Simulation summary

Within r2SCAN, a freestanding 3.9-nm-thick (100)-oriented thin film of cubic PtAl [P2_13] (32 atomic layers, both faces Al/Pt-terminated and cut 0.92 Å above the next Al/Pt layer, 300 K, current along the more conductive in-plane <100> axis, by projection on atomic spheres) is found to have a relative contribution of atomic layer 1 from the top (aluminum and platinum) to the ballistic conductance of 5.2 %, a relative contribution of atomic layer 2 from the top (aluminum and platinum) to the ballistic conductance of 5.2 %, a relative contribution of atomic layer 3 from the top (aluminum and platinum) to the ballistic conductance of 2.8 %, a relative contribution of atomic layer 4 from the top (aluminum and platinum) to the ballistic conductance of 3.4 %, a relative contribution of atomic layer 5 from the top (aluminum and platinum) to the ballistic conductance of 2.3 % and a relative contribution of atomic layer 6 from the top (aluminum and platinum) to the ballistic conductance of 2.5 %.
Within r2SCAN, a free-standing 3 nm thick (010) film of NiSi [Pnma] (18 atomic layers, with 3.5 N atoms/nm² adsorbed in an ordered layer on the top face, 300 K, current along [100], by projection on atomic spheres) is found to have a ballistic conductance projected onto the N adsorbate, normalized to the total of 0.4 %, a relative contribution of atomic layer 1 from the top (nickel and silicon) to the ballistic conductance of 4.6 %, a relative contribution of atomic layer 2 from the top (nickel and silicon) to the ballistic conductance of 4.8 %, a relative contribution of atomic layer 3 from the top (nickel and silicon) to the ballistic conductance of 5.1 %, a relative contribution of atomic layer 4 from the top (nickel and silicon) to the ballistic conductance of 5.2 % and a relative contribution of atomic layer 5 from the top (nickel and silicon) to the ballistic conductance of 5.4 %.
Within r2SCAN, a freestanding 1.04-nm-thick (0001)-oriented thin film of trigonal Pt2Al3 [P-3m1] (10 atomic layers, both faces Al-terminated and cut 0.97 Å above the next Pt layer, 300 K, current along [11-20], by projection on atomic spheres) is found to have a ballistic conductance projected onto layer 1 from the top (Al), normalised to the total of 4.0 %, a ballistic conductance projected onto layer 2 from the top (Pt), normalised to the total of 20.3 %, a ballistic conductance projected onto layer 3 from the top (Al), normalised to the total of 3.8 %, a ballistic conductance projected onto layer 4 from the top (Pt), normalised to the total of 19.4 % and a ballistic conductance projected onto layer 5 from the top (Al), normalised to the total of 2.5 %.
A free-standing 0.74 nm thick (100) film of Ni2Si [Pnma] (18 atomic layers, both faces Ni-terminated and cut 0.63 Å above the next Ni layer, 300 K, current along [010], by projection on atomic spheres) was studied in r2SCAN, where its ballistic conductance projected onto layer 1 from the top (Ni), normalised to the total equals 8.1 %, its ballistic conductance projected onto layer 2 from the top (Ni), normalised to the total equals 8.2 %, its ballistic conductance projected onto layer 3 from the top (Si), normalised to the total equals 1.2 %, its ballistic conductance projected onto layer 4 from the top (Si), normalised to the total equals 1.6 %, its ballistic conductance projected onto layer 5 from the top (Ni), normalised to the total equals 6.6 % and its ballistic conductance projected onto layer 6 from the top (Ni), normalised to the total equals 7.0 %.
A freestanding 0.69-nm-thick (100)-oriented thin film of cubic Al2Sc [Fd-3m] (7 atomic layers, both faces Al-terminated, 300 K, current along the less conductive in-plane <110> axis, by projection on atomic spheres) was studied in r2SCAN (remark: the relaxation wasn't fully converged; magnetic here, unlike the bulk, perhaps spuriously; functionals differ widely on its moments), where its ballistic conductance projected onto layer 1 from the top (Al), normalised to the total equals 9.0 %, its ballistic conductance projected onto layer 2 from the top (Sc), normalised to the total equals 21.1 %, its ballistic conductance projected onto layer 3 from the top (Al), normalised to the total equals 5.1 %, its ballistic conductance projected onto layer 4 from the top (Sc), normalised to the total equals 25.6 %, its ballistic conductance projected onto layer 5 from the top (Al), normalised to the total equals 5.0 % and its ballistic conductance projected onto layer 6 from the top (Sc), normalised to the total equals 27.4 %.
Within r2SCAN, a free-standing 0.97 nm diameter [2-1-10] nanowire of Re [P63/mmc] (14 atoms per repeat, 300 K, current along the wire, by projection on atomic spheres) is found to have a proportion of the total ballistic conductance G_bal on atoms with reduced coordination of 83.0 %.
Within r2SCAN, a freestanding 1.1-nm-thick (100)-oriented thin film of tetragonal copper dialuminide [I4/mcm] (11 atomic layers, both faces Al-terminated and cut 1.09 Å above the next Al layer, with 3.5 F atoms/nm² adsorbed in an ordered layer on the top face, 300 K, current along [001], by projection on atomic spheres) (remark: partly reconstructed from the ideal cut) is found to have a ballistic conductance projected onto layer 6 from the top (Cu), normalised to the total of 15.5 %, a ballistic conductance projected onto layer 7 from the top (Al), normalised to the total of 6.1 %, a ballistic conductance projected onto layer 8 from the top (Al), normalised to the total of 6.2 %, a ballistic conductance projected onto layer 9 from the top (Cu), normalised to the total of 17.1 %, a ballistic conductance projected onto layer 10 from the top (Al), normalised to the total of 7.5 % and a ballistic conductance projected onto layer 11 from the top (Al), normalised to the total of 7.1 %.
Within r2SCAN, a free-standing 2.95 nm thick (110) film of WSi2 [I4/mmm] (13 atomic layers, 300 K, current along [1-1-1], by projection on atomic spheres) is found to have a relative contribution of atomic layer 1 from the top (tungsten and silicon) to the ballistic conductance of 24.9 %, a relative contribution of atomic layer 2 from the top (tungsten and silicon) to the ballistic conductance of 6.8 %, a relative contribution of atomic layer 3 from the top (tungsten and silicon) to the ballistic conductance of 5.5 %, a relative contribution of atomic layer 4 from the top (tungsten and silicon) to the ballistic conductance of 4.6 %, a relative contribution of atomic layer 5 from the top (tungsten and silicon) to the ballistic conductance of 3.6 % and a relative contribution of atomic layer 6 from the top (tungsten and silicon) to the ballistic conductance of 3.2 %.
A freestanding 1.09-nm-thick (112)-oriented thin film of tetragonal niobium phosphide [I4_1md] (10 atomic layers, unlike faces with the top one Nb-terminated, with 3.4 Cl atoms/nm² adsorbed in an ordered layer on the top face, 300 K, current along [1-10], by projection on atomic spheres) was studied in r2SCAN (remark: magnetic here, unlike the bulk, perhaps spuriously; functionals differ widely on its moments), where its ballistic conductance projected onto layer 6 from the top (P), normalised to the total equals 0.8 %, its ballistic conductance projected onto layer 7 from the top (Nb), normalised to the total equals 11.0 %, its ballistic conductance projected onto layer 8 from the top (P), normalised to the total equals 0.7 %, its ballistic conductance projected onto layer 9 from the top (Nb), normalised to the total equals 31.6 % and its ballistic conductance projected onto layer 10 from the top (P), normalised to the total equals 1.9 %.
A free-standing 1.76 nm thick (100) film of TaN [Fm-3m] (8 atomic layers, 300 K, current along [011], by projection on atomic spheres) was studied in r2SCAN, where its relative contribution of atomic layer 7 from the top (tantalum and nitrogen) to the ballistic conductance equals 14.1 % and its relative contribution of atomic layer 8 from the top (tantalum and nitrogen) to the ballistic conductance equals 13.6 %.
Within r2SCAN, a freestanding 5.05-nm-thick (110)-oriented thin film of cubic rhodium aluminide [Pm-3m] (24 atomic layers, 300 K, current along [001], by projection on atomic spheres) is found to have a relative contribution of atomic layer 1 from the top (aluminum and rhodium) to the ballistic conductance of 7.4 %, a relative contribution of atomic layer 2 from the top (aluminum and rhodium) to the ballistic conductance of 4.7 %, a relative contribution of atomic layer 3 from the top (aluminum and rhodium) to the ballistic conductance of 3.8 %, a relative contribution of atomic layer 4 from the top (aluminum and rhodium) to the ballistic conductance of 3.5 %, a relative contribution of atomic layer 5 from the top (aluminum and rhodium) to the ballistic conductance of 3.6 % and a relative contribution of atomic layer 6 from the top (aluminum and rhodium) to the ballistic conductance of 3.7 %.
Within r2SCAN, a free-standing 1.66 nm thick (101) film of IrSi [Pnma] (24 atomic layers, both faces Ir-terminated and cut 0.21 Å above the next Si layer, 300 K, current along [010], by projection on atomic spheres) (remark: magnetic here, unlike the bulk, perhaps spuriously; functionals differ widely on its moments) is found to have a ballistic conductance projected onto layer 7 from the top (Ir), normalised to the total of 11.5 %, a ballistic conductance projected onto layer 8 from the top (Si), normalised to the total of 0.6 %, a ballistic conductance projected onto layer 9 from the top (Si), normalised to the total of 0.5 %, a ballistic conductance projected onto layer 10 from the top (Si), normalised to the total of 0.4 %, a ballistic conductance projected onto layer 11 from the top (Si), normalised to the total of 0.4 % and a ballistic conductance projected onto layer 12 from the top (Ir), normalised to the total of 10.7 %.